Computed values

When the vapor-phase ligand metathesis of Ti(C₂H₅)Cl₃ with Zn(C₂H₅)₂ giving Ti(C₂H₅)₂Cl₂ and Zn(C₂H₅)Cl is calculated with transition-state theory with Eckart tunneling on PW6B95-D3(BJ)//ωB97X-D3(BJ) (remark: not checked against measurements; a lower saddle may exist; overstated, as the saddle lies below the reactants), the log10 of the high-pressure-limit rate constant (cm³ molecule⁻¹ s⁻¹) at 100 °C is -16.6, the log10 of the high-pressure-limit rate constant (cm³ molecule⁻¹ s⁻¹) at 200 °C is -16.6, the log10 of the high-pressure-limit rate constant (cm³ molecule⁻¹ s⁻¹) at 300 °C is -16.6 and the log10 of the high-pressure-limit rate constant (cm³ molecule⁻¹ s⁻¹) at 400 °C is -16.6. We ran rev-vdW-DF2 on CH₃CH(CH₃)NCHCHNC(CH₃)CH₃(ads) on Ni(111) and found that its minimum adsorbate–surface N–Ni distance is 1.90 Å, its minimum adsorbate–surface C–Ni distance is 2.01 Å, its longest C-C bond length in the adsorbate is 1.53 Å and its maximum C-N bond length within the adsorbate is 1.49 Å. We ran HSE on an Al vacancy near the interface of pseudomorphic Al0.25Ga0.75N on GaN(0001) (3.5 Å into the Al0.25Ga0.75N from interface 2, the N face, (000-1), of GaN against Al0.25Ga0.75N, at a site bonded to 4 N) (remark: one site in one model; the defect moves or rebonds away from this site; this method missed its lab check) and found that its thermodynamic charge transition level ε(+3/0) referenced to the Al₀.₂₅Ga₀.₇₅N valence band maximum is 1.07 eV and its thermodynamic transition level (+3/0), energy below the conduction band edge of Al₀.₂₅Ga₀.₇₅N is 2.64 eV. We ran HSE on V_O+H near the SiO₂/4H-SiC polar-face interfaces (0.7 Å from interface 2 on the amorphous SiO₂ side, C-face (0001̄) 4H-SiC/SiO₂ interface) (remark: one site in one model; shallow levels aren't counted) and found that its lowest-formation-energy charge state with the Fermi level at the valence band edge of 4H-SiC is 1 e and its most stable charge state when EF lies at the CBM of 4H-SiC is -1 e. We ran optB88-vdW//rev-vdW-DF2 on the reaction Ir(CH2CHCHCH2)(Cp)* → Ir(cyclo[CCHCHCHCH])(CH2CHCHCH2)* + H* on Ir(111) precovered with 1.9 (Cp) per nm² (supercell area of 1.61 nm²) (remark: the same calculation in rev-vdW-DF2 missed its lab check on clean surfaces' barriers; the layer has a lower arrangement that the search missed) and found that its activation energy from the adsorbed reactant is 0.46 eV. We ran ωB97X-D3(BJ) on the gas-phase protolysis W(CH3)6 + HBr → W(CH3)5Br + CH4 and found that its first reactant's reacting W–C bond length is 2.13 Å, its Mayer bond order of the first reactant's reacting tungsten–carbon bond is 1.09, its net charge on the W atom in reactant 1 by Hirshfeld partitioning is 0.64 e, its H–Br bond length (reacting bond, second reactant) is 1.42 Å and its MBO of the reacting H–Br bond in reactant 2 is 0.99. When a free-standing (100) film of 6 cation layers cut from polar orthorhombic (Pca21) ZrO2 (polar axis c, 1×2 cell, bare, doped with 2 Sc for Zr and 1 O vacancy per 51 Å² cell, dopants in the outermost cation layer) is calculated with r2SCAN+rVV10 (remark: not checked against measurements; the doped film is only metastable), the average bond-vector distortion on doping, cation layer 1 counted from the dopant side is 0.53 Å, the average bond-vector distortion on doping, cation layer 2 counted from the dopant side is 0.11 Å, the average bond-vector distortion on doping, cation layer 3 counted from the dopant side is 0.04 Å, the average bond-vector distortion on doping, cation layer 4 counted from the dopant side is 0.01 Å, the average bond-vector distortion on doping, cation layer 5 counted from the dopant side is 0.01 Å and the average bond-vector distortion on doping, cation layer 6 counted from the dopant side is 0.01 Å. When the aluminum-carbon pair (Al_Si–C_Si) in 3C-SiC (F4̄3m) (most stable geometry for each charge state) is calculated with HSE (remark: not checked against measurements), the change in defect formation energy at -1.5% volumetric strain under hydrostatic deformation, charge state -1, Fermi level at the VBM is -139 meV, the change in defect formation energy at +1.5% volumetric strain under hydrostatic deformation, charge state -1, Fermi level at the VBM is 132 meV, the ΔEf at -2% biaxial strain in the (001) plane, lowest-energy defect orientation, q = -1, EF = E_VBM is -360 meV, the ΔEf at +2% biaxial strain in the (001) plane, lowest-energy defect orientation, q = -1, EF = E_VBM is 43 meV, the E_form(ε = -1%) − E_form(ε = 0), uniaxial σ ∥ [110], q = -1, EF = EV, lowest-energy orientation is -142 meV and the E_form(ε = +1%) − E_form(ε = 0), uniaxial σ ∥ [110], q = -1, EF = EV, lowest-energy orientation is 6 meV. When an In atom (bonded to 5 O; to 4 O without the defect; 2.72 Å from the defect) at interstitial H (charge -1; as a hydroxyl; nearest metals Ga at 2.5 Å, In at 2.6 Å, In at 2.7 Å, In at 3.0 Å and In at 3.2 Å) in amorphous In-Ga-Zn oxide (In:Ga:Zn = 2:3:1) is calculated with HSE06 on r2SCAN geometries (remark: such values missed their lab check, which had only other elements; a learned potential made the glass; it may ionize in a larger cell; metals trap two of the electrons, and in HSE06 such forms are almost never as stable as charge +1), the ¹¹⁵In quadrupole coupling C_Q (eQV_zz/h) is -245 MHz. When Pt on Si's site near the interface of SiO2 on Si0.75Ge0.25(001) strained to Si (located in Si₀.₇₅Ge₀.₂₅, interface 1 at a distance of 3.4 Å) is calculated with r²SCAN (remark: one site in one model), the thermodynamic charge transition level ε(0/-1) referenced to the Si₀.₇₅Ge₀.₂₅ valence band maximum is 0.38 eV. We ran PBE0-D3(BJ) on r2SCAN+rVV10 geometries on one triplet O2 molecule in amorphous Si₄₄O₆₆ cell representing SiOₓ at x = 1.5 (lowest-energy site in one cell, centered 2.83 Å from the nearest atom of the pristine glass, shortest O–O contact 2.88 Å) (remark: not checked against measurements; the glass is a bond-switching model; the search can miss sites where the gas takes an electron or reacts) and found that its incorporation energy relative to the isolated gas species (negative if bound) is -0.18 eV. We ran r2SCAN+rVV10//rev-vdW-DF2 on the reaction Ru(CH2CHCHCH2)(PhEt)* → Ru(CH2CHCHCH2)* + PhEt* on Ru(0001) precovered with 10.1 H per nm² (1.59 nm² cell, PhEt: ethylbenzene) (remark: the same calculation in rev-vdW-DF2 missed its lab check on clean surfaces' barriers; an adsorbate's ring lies on the surface, and has nearly left its metal; the search may have missed a lower arrangement of the layer) and found that its activation energy from the adsorbed reactant is 0.20 eV.